Calculated properties

HfMnAu4 (C2/m) / GGA-PBEsol / K_0: 159 GPa
Rh-Cu compound RhCu (Pm3̄m) / HSE / K_0: 194 GPa
ordered Ga₀.₆Al₀.₄As₀.₈Sb₀.₂ (Imm2) / GGA-PBEsol / K_0: 66 GPa
In2Ga2Se3Te (Cm) / rVV10 / K_0: 29 GPa